CoMnPt (Cm) by r²SCAN → B0 127 GPa
Cu3Ti2Os2O12 (Pn-3) by r2SCAN+U → B0 237 GPa
GeNTi₂ (P6₃/mmc) by r²SCAN → B0 180 GPa
B₉BeNb₄V₁₂ (P4/mcc) by r²SCAN → B0 236 GPa
Ni₃PbS₂Tl (R-3m) by r²SCAN → B0 68 GPa
Ti4O (Cmce) by PBEsol → B0 146 GPa
SrC2 (R-3m) by r²SCAN → B0 58 GPa
Y₂Mn₂Cm₂O₅Te₂F₂ (C2) by r²SCAN → B0 82 GPa
MgTeO3 (R-3) by r2SCAN+rVV10 → B0 40 GPa
AsSiTi₂ (Cmcm) by r²SCAN → B0 129 GPa
Al3CrO6 (P321) by r2SCAN+U → B0 245 GPa
Cu₃O₁₆P₄Pb₃ (C2/c) by r2SCAN+rVV10 → B0 73 GPa